Calculated properties

r2SCAN meta-GGA run on orthorhombic SnIrTi6 (Amm2) finished: Ir-site Vzz = -8.07 ×10²¹ V/m², ηQ(Ir) = 0.87, Ir quadrupolar coupling constant CQ (absolute value) = 159 MHz, highest NQR transition frequency for Ir = 89.2 MHz